PdNiAu6 (I4/mmm, #139) by EAM (force field) → average volume per atom 16.0 Å3/atom
Cd4HgS4Se (Imm2) by Stillinger-Weber (force field) → average volume per atom 25.5 Å3/atom
Zr3NO (R-3, #148) by r²SCAN → average volume per atom 14.4 Å3/atom
cadmium diarsenide (P41212, #92) by GGA-PBEsol → average volume per atom 26.9 Å3/atom
InGaPSb (P3m1) by PET-OMat-S (machine-learned potential) → average volume per atom 28.4 Å3/atom
Al2Mo4W (R3m) by HSEsol → average volume per atom 15.1 Å3/atom
ScAg3P2O8 (C2/m) by SevenNet-l3i5 (machine-learned potential) → average volume per atom 13.2 Å3/atom
Rb2InBiI6 (Fm-3m) by r2SCAN-L → average volume per atom 49.3 Å3/atom
V2Ga (Fmmm, #69) by GGA-PBEsol → average volume per atom 13.5 Å3/atom
Al2B2P3As (P3m1, #156) by r²SCAN → average volume per atom 16.5 Å3/atom
Mg6Pt2Ag (P-3m1) by EAM (force field) → average volume per atom 19.5 Å3/atom
V11Ir (Immm, #71) by SevenNet-0 (machine-learned potential) → average volume per atom 13.5 Å3/atom
ordered Hf0.8Ti0.2N (I4/m, #87) by r²SCAN → average volume per atom 11.3 Å3/atom
YSeS (P1, #1) by GGA-PBEsol → average volume per atom 23.9 Å3/atom
ordered CdSe0.2Te0.8 (I-4, #82) by Stillinger-Weber (force field) → average volume per atom 32.6 Å3/atom
Y2Ni2Sn (P2/m, #10) by GGA-PBEsol → average volume per atom 19.6 Å3/atom
Mg3Y3PtAgAl (P-6, #174) by GGA-PBEsol → average volume per atom 22.3 Å3/atom
ordered In0.8Al0.2As0.2Sb0.8 (Cm, #8) by N12 → average volume per atom 32.2 Å3/atom
BaSrZrTaO6 (F-43m, #216) by MACE-MPA-0 (machine-learned potential) → average volume per atom 14.4 Å3/atom
Hf3C2 (R-3m) by GGA-PBEsol → average volume per atom 14.6 Å3/atom
Cu2PSe4 (I-42m, #121) by SevenNet-l3i5 (machine-learned potential) → average volume per atom 23.7 Å3/atom
AcFBrI (R3m) by rVV10 → average volume per atom 31.4 Å3/atom
ordered BaMg0.75Cd0.25 (Im-3m, #229) by GGA-PBEsol → average volume per atom 38.2 Å3/atom
GaBSi4P2 (I-4, #82) by HSE → average volume per atom 17.4 Å3/atom